Formula	Symmetry	Functional	d(log moment)/d(log volume)	Modulus of hydrostatic compression [GPa]
Co1 In1 Ni1 Zr1	F-43m	r2SCAN meta-GGA	0.80	145
Co6 Ni5 Pt1	Immm	r2SCAN meta-GGA	0.51	222